First-principles data

In experiments on Cu2ZnSiTe4 (I-42m), the band gap is 1.47 eV (stannite, 300 K, direct) and the density is 5.77 g/cm³ (stannite, 300 K, X-ray). Within HSE06 hybrid DFT, stannite-type Cu2ZnSiTe4 is found to have a calculated minimum vertical gap between the valence and conduction bands of 1.17 eV, a calculated band gap with SOC of 0.89 eV, a ρ of 5.64 g/cc and a signed distance to the hull of all other phases (positive above) of -7 meV/atom.

Cu2HgGeSe3S (space group #8) was studied in HSE06 hybrid DFT, where its calculated minimum vertical gap between the valence and conduction bands equals 0.68 eV, its ρ equals 6.15 g/cc and its signed distance to the hull of all other phases (positive above) equals 6 meV/atom.